Calculated properties

Crystal & Symmetry & System & Method & Remark & Result \\
\hline
barium zirconium lead oxide Ba2ZrPbO6 & P4/mmm & +2% strain along [001], no Poisson relaxation & GGA-PBEsol & doubtful & hole mass (harmonic mean over directions) 1.526 m_e; energy relative to the unstrained cell 4.778 meV/atom \\
As1 Na3 Se4 & P-421c & (001)-plane biaxial strain: +2.25% & PBE+D3(BJ) & - & hole mass (harmonic mean over directions) 0.763 m_e \\
Ge2 Se3 Sn2 Te1 & Pm & - & DFT-LDA & doubtful: the gap is so narrow that the bands may be inverted & hole mass (harmonic mean over directions) 0.192 m_e \\
strontium hafnium zirconium oxide Sr2HfZrO6 & Pmm2 & - & GGA-PBEsol & doubtful & hole mass (harmonic mean over directions) 1.371 m_e \\
strontium zirconium lead oxide Sr2ZrPbO6 & P4/mmm & - & GGA-PBEsol & doubtful & hole mass (harmonic mean over directions) 0.655 m_e \\
barium calcium chloride Ba2CaCl6 & I4/mmm & - & GGA-PBE & - & hole mass (harmonic mean over directions) 2.098 m_e \\
ordered In0.625Sc0.375N & Cmm2 & - & GGA-PBEsol & - & hole mass (harmonic mean over directions) 0.650 m_e \\
Be3ZnO4 & Amm2 & +3.6% shear strain between [001] and [010] & RPBE & - & hole mass (harmonic mean over directions) 1.353 m_e \\